Simulation summary

Compound; Symmetry; Case; Method; Formation energy [eV]
Ba2 F10 Mg3; C2/m; neutral missing fluorine atom (v_F), 4i site at (0.26, 0, 0.72), F-rich conditions; r²SCAN; 6.90
Ag1 S3 Ta1; Cmcm; neutral missing silver atom (v_Ag), Ag-rich; r²SCAN; 0.61
Pd3In7; Im-3m; neutral Pd vacancy, Pd-rich; r²SCAN; 1.86
F4 Zr1; P42/m; neutral missing zirconium atom (v_Zr), Zr-rich; r²SCAN; 22.83
hexagonal Mn5Si3; P63/mcm; neutral missing manganese atom (v_Mn), Wyckoff 4d, x = 1/3, y = 2/3, z = 0, manganese-rich growth; r²SCAN; 1.53
Mg1 Mo2 O7; P21/c; neutral missing oxygen atom (v_O), 4e (0.2, 0.62, 0.91), O-rich environment; r²SCAN; 4.09
Al1 Mo1 O8 Sr4; Cmmm; neutral missing oxygen atom (v_O), 4i site at (0, 0.15, 0), O-rich conditions; r2SCAN+U; 4.23
B2 In2 Ir5 Zn1; P4/mbm; neutral missing iridium atom (v_Ir), 2c position, (x, y, z) = (0, 0.5, 0.5), iridium-rich environment; r²SCAN; 0.62
La4O4Se3; Amm2; neutral Se vacancy, site 4c at 0.35 0 0.36, Se-rich; r²SCAN; 0.69
O4 Ru1 Sr1; I41/a; neutral missing ruthenium atom (v_Ru), Ru-rich; r²SCAN; 6.19
As2 Ge1 Zn1; P-4m2; neutral missing zinc atom (v_Zn), Zn-rich; r²SCAN; 2.21
half-Heusler LiInSn; F-43m; neutral missing lithium atom (v_Li), Li-rich; r²SCAN; 0.45